Computed values

At the r²SCAN level, orthorhombic LaPdSn3 in Cmmm shows a cell volume per atom of 26 Å³ per atom.